Computed values

1. VB(110) in No. 141, 5.3 Å thin film: PBEsol DOS within ~0.2 eV of EF 0.564 states/eV per atom
2. ZrAu2(110) in No. 139, 5.0 Å thin film: LDA (remark: doubtful: it includes the strain energy of another functional's geometry) γ_surf 1.67 J/m^2
3. Ga2Al5N7 in No. 160, substitutional C on the N site (C_N) (site 1 of 7), x_C = 14.3%: WC (remark: doubtful) net μ_spin per cell 0.212 μ_B, highest spin moment of any atom 0.145 μ_B
4. Sc2Zr2N3 in C2/m, (001) surface, 5.4 Å film: r2SCAN γ_surf 2.11 J/m^2
5. Zr3Zn2O in No. 213: r2SCAN E_form -1.13 eV/atom
6. Ti6GaN in R-3, (11-20) surface, 11.5 Å film: mBEEF DOS within ~0.2 eV of EF 1.109 states/eV per atom
7. Co2NiCuAl4 in No. 25, substitutional Ir on the Co site (Ir_Co) (site 1 of 2), site fraction 1/8: HSE06 DOS within ~0.4 eV of EF 0.202 states/eV per atom
8. ZnIn2TiO6 in No. 146, neutral In-site vacancy (V_In) (site 2 of 2), 40 atoms per supercell, pure elements as reference: r2SCAN defect formation energy 8.29 eV
9. Sr2TiPbO6 in P21/c, neutral Pb vacancy, 40-atom cell: PBEsol net μ_spin per cell 4 μ_B, highest spin moment of any atom 0.626 μ_B
10. Rb2NbF2Br4(110) in No. 12, 11.9 Å thin film: v2-sregTM (remark: doubtful: a missing or small moment may come from starting with too little spin, or none) calculated band-gap energy 0.00 eV
11. Pt6Te7I in Cm, close pair: HSE06 (remark: doubtful: it includes the strain energy of another functional's geometry) pair interaction energy (negative = attractive) -0.199 eV
12. Ni2CuAl(110) in No. 47, 8.2 Å thin film: r2SCAN γ_surf 1.82 J/m^2
13. wurtzite BP in P63mc, (10-10) surface, 8.3 Å film: HSE06@PBE calculated band-gap energy 1.50 eV; vs measured: bulk BP (adamantine, F-43m): band gap 2.0 eV (300 K)
14. K2H6SnO6 in R-3, neutral H vacancy, 60-atom cell: r2SCAN net μ_spin per cell 1 μ_B, highest spin moment of any atom 0.792 μ_B
15. Th2Pd2In in P4/mbm: HSE06 DOS within ~0.4 eV of EF 0.569 states/eV per atom
16. Ta2CN(11-20) in No. 187, 6.0 Å thin film: BEEF-vdW work function 4.65 eV
17. Zn3S2Te(10-10) in No. 186, 3.4 Å thin film: PBEsol ionization potential (IP) 4.78 eV
18. Ni9CuSi2 in No. 123, neutral Cu-site vacancy (V_Cu), supercell size: 48 atoms: r2SCAN DOS within ~0.4 eV of EF 0.775 states/eV per atom, spin polarization P close to the Fermi level -46.68 %, net μ_spin per cell 12 μ_B, highest spin moment of any atom 0.672 μ_B
19. Mn3VCr3Ru in Pmmm: SevenNet-l3i5 (machine-learned potential) mean atomic volume 12.1 Å³/atom
20. Ca4LaB3O10 in No. 8, substitutional S on the O site (S_O) (site 2 of 6), site fraction 1/20: PBEsol calculated largest gap near EF 4.072 eV, calculated electronic gap between occupied and empty levels 4.072 eV
21. L21 Zr2TiAl(110), 9.5 Å thin film: EAM (force field) γ_surf 1.23 J/m^2
22. Sr2Rh4Sn3Sb in No. 115, neutral Sn-site vacancy (V_Sn) (4-fold site), 30 atoms per supercell, pure elements as reference: SCAN+rVV10 (remark: doubtful: it includes the strain energy of another functional's geometry) defect formation energy 2.10 eV
23. CoTeO3(001) in No. 62, 5.3 Å thin film: HSE06 (remark: not the ground state) highest spin moment of any atom 2.627 μ_B
24. MnPdGa2(110) in No. 123, 5.9 Å thin film: PBEsol+DMFT max. long-lived d moment (PM state) 3.249 μ_B, maximum instantaneous local moment of a d shell 3.450 μ_B
25. Rb2RhF6 in P-3m1, (11-20) surface, 5.9 Å film: r²SCAN+D3(BJ) (remark: doubtful: it includes the strain energy of another functional's geometry) γ_surf 0.43 J/m^2
26. FePt8, (100)-cut slab, slab thickness ca. 8 Å, Miller indices {110} in the underlying cubic lattice, Cu substitution at the outermost Pt positions: PBEsol average nearest-neighbour interatomic distance 2.546 Å, thickness excluding van der Waals radii 6.453 Å, substituent–host nearest-neighbor distance in the film 2.494 Å
27. PtTe in No. 131: optB88-vdW calculated band-gap energy 0.00 eV; vs measured: PtTe (orthorhombic): band gap 0 eV (a metal, no gap)
28. Ba8Ga3FeSe4 in Cm: SevenNet-l3i5 (machine-learned potential) mean atomic volume 39.4 Å³/atom
29. HfCu2Si2(100) in No. 139, 3.7 Å thin film: r2SCAN DOS within ~0.2 eV of EF 0.629 states/eV per atom
30. TiWMoCo5 in Amm2: PBEsol+DMFT max. long-lived d moment (PM state) 0.341 μ_B, maximum instantaneous local moment of a d shell 1.753 μ_B, ratio of the quasiparticle effective mass to the band mass 1.459
31. Sr4Sn3Ge in No. 25: BEEF-vdW calculated band-gap energy 0.00 eV
32. MgHgPb2P4 in I-4: PBEsol compression modulus 55 GPa